Q: What does r2SCAN give for CrNi (space group No. 221)?
A: The net magnetization is 0.00 μ_B/atom.

Q: What does Stillinger-Weber (force field) give for ordered Cd₀.₅Hg₀.₅S₀.₂₅Se₀.₇₅ (space group No. 160)?
A: The arithmetic mean of the Voigt and Reuss shear moduli is 26.01 GPa, the E_VRH is 67.32 GPa, the C11 is 92.31 GPa, the C12 is 36.61 GPa, the C13 is 34.13 GPa and the C33 is 95.77 GPa.

Task: estimate the r2SCAN result for Mn2Fe3Pt3 (space group R3m) (at 3 GPa).
Answer: net magnetization 0.00 μ_B/atom

Q: What does LDA give for Pb₂HgS₂Br₂ (space group No. 12) (remark: doubtful: it relaxed to a cell whose proportions differ from the given one's by over 8%)?
A: The direction-averaged hole mass m_h (harmonic mean) is 0.884 mₑ, the arithmetic mean of the Voigt and Reuss shear moduli is 12.97 GPa, the E_VRH is 34.92 GPa, the Hill-averaged Poisson ratio is 0.346, the longitudinal wave velocity of the polycrystalline aggregate is 2.783 km/s and the aggregate shear-wave velocity V_S is 1.351 km/s.

Task: estimate the PBEsol result for Ni₄Au₅ (space group No. 139) (lattice parameters set to Pd₄Au₅ values).
Answer: DOS within ~0.2 eV of E_F 1.501 states/eV per atom and largest local magnetic moment (spin contribution) 0.372 μ_B

Task: estimate the r2SCAN result for Ta₅BSn₃ (space group No. 193) (lattice parameters set to Zr₅BSn₃ values).
Answer: mean NN distance 2.659 angstrom and mean distance between the Ta site and its first-shell neighbors 2.779 angstrom

Q: What does LDA give for CaZn (space group No. 63) ([100]–[010] shear strain: +1.2%) (remark: doubtful)?
A: The average Fermi velocity is 4.210 10⁵ m/s.

Q: What does optB86b-vdW give for CoNi (space group No. 12)?
A: The formation enthalpy is 0.01 eV/atom.

Q: What does r2SCAN give for La₂Mo₂C₃ (space group No. 12) (+3% (100) biaxial strain)?
A: The distance from La to its farthest first-shell neighbor is 2.822 angstrom and the ε_zz (z normal to the (100) plane) is -2.753 %.

Task: estimate the r2SCAN result for BaSrCrSnO₆ (space group No. 216) (-3% (001) biaxial strain).
Answer: largest local magnetic moment (spin contribution) 1.930 μ_B, strain energy 17.81 meV/atom and mean biaxial stress (tension positive) -10.67 GPa

Task: estimate the PBEsol result for Na₃PuO₄ (space group No. 69) (+1.2% (001) biaxial strain) (remark: without LO-TO splitting).
Answer: highest-frequency Γ mode without LO–TO splitting 595 1/cm

Task: estimate the GFN1-xTB (tight binding) result for ordered Sn₀.₂Si₀.₈C (space group No. 160).
Answer: CBM effective mass 0.62 mₑ